Computed values

| Crystal | Symmetry | System | Functional | Remark | Result |
|---|---|---|---|---|---|
| Ge3N2O3 | Cmcm | on the lattice of Ti3N2O3 | Hartree-Fock+SOC | - | computed band gap 10.31 eV |
| Ga3AlSb4 | Pmm2 | - | DFT-PBEsol | - | energy of formation -0.12 eV per atom |
| Sc2MoAl3 | R-3m | - | PBEsol+DMFT | - | largest lasting moment of a d shell in the paramagnet 0.178 μB; largest instantaneous moment of a d shell 1.793 μB; mass enhancement of the quasiparticles 1.052 |
| Cd2Sn2As3Sb | C2 | - | TASK | doubtful: the gap is so narrow that the bands may be inverted | mean electron mass 0.02 electron masses |
| Cu3BS4 | I-42m | - | DFT-r2SCAN | - | density of states within about 0.2 eV of the Fermi level 0.607 states/eV per atom |
| Ca3MoO6 | R-3 | - | DFT-r2SCAN | - | volume 13.8 Å³ per atom |
| RhPtAl2 | Cmmm | - | DFT-HSE06 | - | density of states within about 0.2 eV of the Fermi level 0.215 states/eV per atom; mean Fermi velocity 10.06 10⁵ m/s; shear modulus (Hill average) 89.02 GPa; Young's modulus (Hill average) 234.0 GPa; Poisson's ratio (Hill average) 0.314; longitudinal speed of sound in a polycrystal 5.559 km/s |
| AlGa3CO4 | Cc | - | SevenNet-0+D3(BJ) (machine-learned potential) | - | transverse speed of sound in a polycrystal 3.191 km/s; elastic Debye temperature 446.8 K |
| MgTlO6Cl | P312 | - | RPA@r²SCAN | - | energy of formation -0.33 eV per atom |
| Ti2ZrS4Se2 | P3m1 | ε_biax = -1% in the (0001) plane | HSE06+D3(BJ) | doubtful | computed smallest direct gap 0.599 eV |
| Cs2Rb2OIBr | I4mm | - | DFT-r2SCAN | - | lowest optical phonon at the zone centre (negative if imaginary) 30.87 cm⁻¹; mean electronic relative permittivity 2.731; long-wavelength refractive index (mean over directions) 1.653 |
| Pb2CdSnTe4 | R3m | -1% strain applied along the [0001] axis | DFT-HSE06 | - | computed smallest direct gap 0.919 eV; energy relative to the unstrained cell 0.470 meV/atom; uniaxial stress, positive in tension -0.420 GPa |